First-principles data

compound	symmetry	method	average electron effective mass [m₀]
SrAlAuS3	Cmcm	vdW-DF	0.32
ScAgHfS4	Imma	r2SCAN+rVV10	0.33